First-principles data

ScPb intermetallic (No. 62) by PBEsol -> density of electronic states g(E) within roughly 0.4 eV on either side of the Fermi level 0.688 states/eV per atom
Sc2AsS (R-3m), La substituting for Sc, 1 in 14 by OFR2 -> density of electronic states g(E) within roughly 0.4 eV on either side of the Fermi level 0.407 states/eV per atom
Ta4Cr2C3 (P3m1), neutral Cr interstitial, 36-atom cell by PBEsol -> density of electronic states g(E) within roughly 0.4 eV on either side of the Fermi level 0.493 states/eV per atom
zirconium titanium nitride (Zr4Ti3N7) (No. 2) by r2SCAN+SOC -> density of electronic states g(E) within roughly 0.4 eV on either side of the Fermi level 0.377 states/eV per atom
MgMnPt2 intermetallic (No. 123), Zn_Mn defect, 1 in every 8 substituted by r2SCAN (remark: not the ground state) -> density of electronic states g(E) within roughly 0.4 eV on either side of the Fermi level 0.235 states/eV per atom, DOS spin polarization near EF -21.90 %, net spin magnetization integrated over the cell 32.34 μ_B, largest atomic spin magnetic moment 4.109 μ_B
tungsten vanadium tin sulfide (W2VSnS8) (No. 8), Ta_W defect (site 1 of 2), 1 in every 4 substituted by HSE06 -> density of electronic states g(E) within roughly 0.4 eV on either side of the Fermi level 0.190 states/eV per atom, DOS spin polarization near EF -34.93 %, net spin magnetization integrated over the cell 3.231 μ_B, largest atomic spin magnetic moment 1.539 μ_B
Hf3TiSe6Te2 (No. 10), I_Te defect, 1 in every 4 substituted by rVV10 -> density of electronic states g(E) within roughly 0.4 eV on either side of the Fermi level 0.391 states/eV per atom
Ti3Pd5 intermetallic (No. 123), Hf_Pd defect (next to 9 Pd and 5 Ti), 1 in every 20 substituted by r2SCAN -> density of electronic states g(E) within roughly 0.4 eV on either side of the Fermi level 0.839 states/eV per atom
Mo3VS6Se2 (No. 8), neutral v_S defect (site 6 of 6), 24 atoms per supercell by mBEEF -> density of electronic states g(E) within roughly 0.4 eV on either side of the Fermi level 0.233 states/eV per atom, DOS spin polarization near EF 0.69 %, net spin magnetization integrated over the cell 1.309 μ_B, largest atomic spin magnetic moment 0.998 μ_B
Co3PdNi4 (R3m), Cu substituting for Ni (site 2 of 4), 25% Cu by r2SCAN -> density of electronic states g(E) within roughly 0.4 eV on either side of the Fermi level 0.960 states/eV per atom, DOS spin polarization near EF -69.14 %, net spin magnetization integrated over the cell 7.984 μ_B, largest atomic spin magnetic moment 2.060 μ_B
LaSc2Rh9 (C2/m) by N12 -> density of electronic states g(E) within roughly 0.4 eV on either side of the Fermi level 1.043 states/eV per atom
zirconium tantalum carbide (ZrTa3C4) (No. 47), Sc_Zr defect, 1 in every 4 substituted by r2SCAN -> density of electronic states g(E) within roughly 0.4 eV on either side of the Fermi level 0.300 states/eV per atom
Ti4TaC4 (I4/m), neutral H interstitial, 36-atom cell by OFR2 -> density of electronic states g(E) within roughly 0.4 eV on either side of the Fermi level 0.371 states/eV per atom
hafnium cobalt phosphide (Hf6CoP2) (No. 157), Nb_Hf defect (14-fold site), 1 in every 18 substituted by HSE06 -> density of electronic states g(E) within roughly 0.4 eV on either side of the Fermi level 0.444 states/eV per atom
Fe2Pt2Ni3 (I4/mmm) by r2SCAN-L -> density of electronic states g(E) within roughly 0.4 eV on either side of the Fermi level 1.103 states/eV per atom, DOS spin polarization near EF -57.87 %, largest atomic spin magnetic moment 2.874 μ_B
PdIn (Pm-3m), Mo substituting for Pd, 1 in 16 by r2SCAN -> density of electronic states g(E) within roughly 0.4 eV on either side of the Fermi level 0.329 states/eV per atom
Ta2NbHfO8 (Pmmm) by r2SCAN -> density of electronic states g(E) within roughly 0.4 eV on either side of the Fermi level 0.399 states/eV per atom
GaGeSb (No. 164), As_Ge defect, 1 in every 8 substituted by r2SCAN+SOC -> density of electronic states g(E) within roughly 0.4 eV on either side of the Fermi level 0.130 states/eV per atom
Cu3ZnTe4 (P-43m), neutral O interstitial, 32-atom cell by HSE06 -> density of electronic states g(E) within roughly 0.4 eV on either side of the Fermi level 0.428 states/eV per atom
silver arsenide (Ag8As) (No. 139), Pt_Ag defect (next to 11 Ag and 1 As), 1 in every 24 substituted by TM -> density of electronic states g(E) within roughly 0.4 eV on either side of the Fermi level 0.307 states/eV per atom
Hf4Ir3Cu intermetallic (No. 139) by SOGGA -> density of electronic states g(E) within roughly 0.4 eV on either side of the Fermi level 0.609 states/eV per atom
ZrSn3S5Te3 (No. 156) by MS-PBEl -> density of electronic states g(E) within roughly 0.4 eV on either side of the Fermi level 0.244 states/eV per atom
VZn2Ga (P4/mmm), neutral Zn-on-Ga antisite, 32-atom cell by PBEsol -> density of electronic states g(E) within roughly 0.4 eV on either side of the Fermi level 0.392 states/eV per atom
cerium silicide (CeSi2) (No. 141) by r2SCAN -> density of electronic states g(E) within roughly 0.4 eV on either side of the Fermi level 1.929 states/eV per atom